formula & symmetry & functional & remark & result & measured \\
\hline
LiCu2Al & Fm-3m & r2SCAN+rVV10 & - & average volume per atom 12.3 Å^3/atom & - \\
hexagonal ThAl$_2$ & P6$_3$/mmc, no. 194 & r2SCAN, from the optical spectrum & - & intraband plasma frequency 3.18 eV & - \\
orthorhombic Cs$_2$Te$_2$ & Pbam, no. 55 & r2SCAN+rVV10 & - & net spin moment 0.00 Bohr magnetons per atom & - \\
TlCrGeS4 & Pm & r²SCAN & - & ΔH$_f$ -0.64 eV/atom & - \\
orthorhombic AgOsO$_2$Cl$_2$ & Amm2, no. 38 & r²SCAN & - & energy relative to competing phases 37 meV/atom & - \\
orthorhombic HgSi$_2$O$_4$ & Imma, no. 74 & PBE & - & ΔH$_f$ -2.34 eV/atom & - \\
orthorhombic MgHg$_2$Cd$_3$Zn$_2$ & Amm2, no. 38 & r²SCAN & - & solar absorptance of a flat surface 14 %; plasmonic quality factor −ε$_1$/ε$_2$ at 532 nm 1.69; optical reflectivity at a wavelength of 532 nm 83 %; luminous transmittance in daylight (10 nm film) 16 %; polarised reflectance contrast ΔR at 532 nm 10 points & - \\
trigonal CuScTe$_2$ & P3m1, no. 156 & a calculation of effective masses (r2SCAN on HSE06+D3's structure, without spin-orbit coupling) & - & average hole effective mass 0.32 m0; electron DOS mass 1.75 m0; electron effective mass in the lightest direction 0.57 m0; electron effective mass in the heaviest direction 0.67 m0; interband spacing to the next-higher band at the electron band edge 1.35 eV; hole DOS mass 0.70 m0 & - \\
ScZrN2 & P4/mmm & r²SCAN & - & average volume per atom 11.7 Å^3/atom & - \\
Sc2HfZrSb2 & P-4m2 & r²SCAN & - & bulk resistivity at room temperature 50.5 uOhm cm & - \\
monoclinic Na$_2$ZnCoF$_6$ & C2/m, no. 12 & r2SCAN+U & the magnetic order is undecided & largest local moment 2.64 μB; saturation magnetic polarisation J$_s$ 0.31 T; magnetic energy difference ΔE = E$_{other}$ − E$_{FM}$ (lowest-energy other order) 0.0 meV per magnetic atom & - \\
CsGaO2 & Cmc21 & r2SCAN, of the electrons alone, at long wavelengths & - & refractive index (RI) 1.677; double refraction 0.058 & - \\
cubic LiNbIrIn & F$\bar{4}$3m, no. 216 & r²SCAN & - & optical dielectric constant 22.50; frequency of the lowest Γ-point optical mode 166 cm⁻¹; max. Gamma-point phonon frequency (incl. LO/TO splitting) 405 cm⁻¹ & - \\
Li2SrMg2Pt & P-3m1 & PBEsol & - & net spin moment 0.00 Bohr magnetons per atom & - \\
orthorhombic K$_2$OsNCl$_5$ & Pnma, no. 62 & r2SCAN+rVV10 & - & net spin moment 0.00 Bohr magnetons per atom & - \\
orthorhombic cadmium hydroxide fluoride & Pmn2$_1$, no. 31 & r²SCAN & - & crystallographic density D$_x$ 5.36 g cm⁻³; energy relative to competing phases 9 meV/atom; atomization energy per atom 3.47 eV/atom & - \\
monoclinic LiAgNb$_2$O$_6$ & Cc, no. 9 & HSE06, on the structure from r2SCAN+rVV10 & - & HSE06 electronic dielectric constant 5.26 & - \\
half-Heusler LiInSn & F-43m & r²SCAN & - & ΔH$_f$ -0.27 eV/atom & - \\
tetragonal LaAu$_5$In & I$\bar{4}$m2, no. 119 & r²SCAN & - & ħω_p (r²SCAN) 4.67 eV; r2SCAN resistivity of a square wire of width 8 nm at 300 K 42.5 uOhm cm; r2SCAN electron-phonon resistivity at 77 K in the Ziman approximation 6.89 uOhm cm; temperature coefficient of the phonon-limited resistivity at 300 K in r2SCAN 0.34 % per K; Drude mean free time of electrons at 300 K from the r2SCAN functional 7.3 fs; ρ$_{max}$/ρ$_{min}$ over crystal directions in r2SCAN 1.17 & - \\
orthorhombic Cu$_2$Ge$_4$SiSe$_7$ & Imm2, no. 44 & r²SCAN & - & calculated smallest direct band-gap energy E$_g$,dir 0.63 eV & - \\
orthorhombic silicon dioxide & Pmn2$_1$, no. 31 & r2SCAN+rVV10 & - & static ε$_r$ 3.8 & SiO2 (amorphous): static permittivity 3.9 (298 K) \\
monoclinic Sn$_2$GeBr$_6$ & C2/m, no. 12 & r2SCAN, of the electrons alone & - & double refraction 0.270; refractive index (RI) 2.467 & - \\
cubic Li$_4$MnRh$_6$P$_6$ & Im$\bar{3}$m, no. 229 & r²SCAN & - & crystallographic density D$_x$ 6.32 g cm⁻³; energy relative to competing phases 109 meV/atom; atomization energy per atom 4.42 eV/atom; N(E$_F$) 0.21 per eV per atom & - \\
orthorhombic Nb$_2$W$_3$C$_3$N$_2$ & Amm2, no. 38 & time-dependent LDA & - & TDDFT principal electron energy-loss peak position 26.9 eV & - \\
cubic AlCr$_3$N$_4$ & Pm$\bar{3}$m, no. 221 & r²SCAN & - & crystallographic density D$_x$ 5.64 g cm⁻³; energy relative to competing phases 69 meV/atom; atomization energy per atom 5.14 eV/atom & - \\
tetragonal BaPtSn$_3$ & I4mm, no. 107 & PBEsol, at 300 K with vibrations & - & finite-temperature volume V at 300 K (DFT-PBEsol, vibrations included) 26.75 Å^3/atom & - \\
CsUNbO6 & P21/c & r²SCAN & - & crystallographic density D$_x$ 5.43 g cm⁻³; energy relative to competing phases -21 meV/atom; atomization energy per atom 6.32 eV/atom & - \\
rhombohedral Tl$_2$NiMnO$_6$ & R3, no. 146 & r2SCAN+U & - & electron band mass 0.31 m0 & - \\
trigonal Mg$_2$Ti$_2$C & P$\bar{3}$m1, no. 164 & phonons alone in PBEsol, at 300 K & - & electronic mean free path ℓ at T = 300 K 11.3 nm & - \\
trigonal Pd$_3$CuAl$_6$ & P$\bar{3}$m1, no. 164 & r2SCAN, from the optical spectrum & - & intraband plasma frequency 6.86 eV & - \\
half-Heusler LuPdBi & - & r²SCAN & - & width of the photon-energy range with indefinite permittivity 0.00 eV; chroma C* 3; CIE 1976 lightness (L*) 73; color coordinate a* 0.00; color coordinate b* -3; solar absorptance of a flat surface 55 % & - \\
C40 TiSi2 & P6222 & PBEsol, quasi-harmonic to first order & - & average α$_L$ (PBEsol, 300–1000 K) 10.3 ppm/K; PBEsol coefficient of linear thermal expansion (CLTE) at 300 K, averaged over the three axes 9.2 ppm/K; PBEsol Grüneisen parameter γ at 300 K 1.59 & TiSi2 (orthorhombic, Fddd): linear thermal expansion coefficient 10.4 10⁻⁶/K \\